First-principles data

Q: What does r2SCAN meta-GGA give for CoGe<sub>2</sub>Tm (space group #63) (remark: 4f moments left out)?
A: The net moment is 0.00 μB/atom.

Task: estimate the r2SCAN meta-GGA result for KGeO(AsO4) (space group Cmce).
Answer: net moment 0.00 μB/atom

Task: estimate the r²SCAN+rVV10 result for Al<sub>3</sub>Ge<sub>2</sub>RhSc<sub>3</sub> (space group #189).
Answer: net moment 0.00 μB/atom

Q: What does r2SCAN meta-GGA give for Au<sub>4</sub>Cu<sub>5</sub> (space group #139)?
A: The net moment is 0.00 μB/atom.

Q: What does r2SCAN meta-GGA give for CuLiMnO<sub>4</sub> (space group #74)?
A: The net moment is 0.14 μB/atom.

Q: What does r²SCAN+rVV10 give for Zr5TaSi4 (space group P4/m)?
A: The net moment is 0.00 μB/atom.

Q: What does HSE06+D3 give for Tm3Ga5O12 (space group Ia-3d) (remark: 4f moments left out)?
A: The net moment is 0.00 μB/atom.

Q: What does HSE06+D3 give for tetragonal barium tetrafluorostannate?
A: The net moment is 0.00 μB/atom.

Q: What does r2SCAN meta-GGA give for Ir<sub>3</sub>NiY<sub>2</sub> (space group #166)?
A: The net moment is 0.00 μB/atom.

Task: estimate the r2SCAN meta-GGA result for BiCdClS<sub>2</sub> (space group #62).
Answer: net moment 0.00 μB/atom

Task: estimate the r2SCAN meta-GGA result for Pt<sub>3</sub>Sc<sub>2</sub>Si<sub>2</sub> (space group #55).
Answer: net moment 0.00 μB/atom

Q: What does r²SCAN+rVV10 give for Bi<sub>6</sub>O<sub>12</sub>V (space group #148)?
A: The net moment is 0.00 μB/atom.

Task: estimate the r2SCAN meta-GGA result for O<sub>6</sub>ReSr<sub>2</sub>Zn (space group #87).
Answer: net moment 0.10 μB/atom

Q: What does r2SCAN meta-GGA give for B<sub>4</sub>CaNb (space group #191)?
A: The net moment is 0.00 μB/atom.

Task: estimate the DFT (PBEsol) result for Ba<sub>2</sub>O<sub>5</sub>Se (space group #14).
Answer: net moment 0.00 μB/atom

Task: estimate the r2SCAN meta-GGA result for Nb7S8 (space group P3m1) (remark: the magnetic order is undecided).
Answer: net moment 0.00 μB/atom

Task: estimate the PBE0 result for B<sub>4</sub>Ba<sub>4</sub>CaO<sub>28</sub>Si<sub>8</sub>Zn (space group #8).
Answer: net moment 0.00 μB/atom

Q: What does r2SCAN meta-GGA give for CuO<sub>2</sub>Ti<sub>4</sub> (space group #63)?
A: The net moment is 0.00 μB/atom.

Task: estimate the r²SCAN+rVV10 result for RbCdCl3 (space group Pnma).
Answer: net moment 0.00 μB/atom

Task: estimate the r2SCAN meta-GGA result for Ba<sub>2</sub>GeIn<sub>7</sub> (space group #115).
Answer: net moment 0.00 μB/atom

Q: What does r²SCAN+rVV10 give for YNi2Ga (space group P63/mmc)?
A: The net moment is 0.00 μB/atom.

Q: What does r²SCAN+rVV10 give for As<sub>7</sub>Hg<sub>8</sub>MoP<sub>8</sub> (space group #1)?
A: The net moment is 0.00 μB/atom.

Task: estimate the r2SCAN meta-GGA result for sodalite-type Al<sub>6</sub>O<sub>16</sub>Sr<sub>4</sub>W (space group #217).
Answer: net moment 0.00 μB/atom

Task: estimate the HSE06+D3 result for Zn<sub>2</sub>C<sub>8</sub>O<sub>8</sub>N<sub>12</sub>H<sub>20</sub>ICl<sub>3</sub> (space group #1).
Answer: net moment 0.00 μB/atom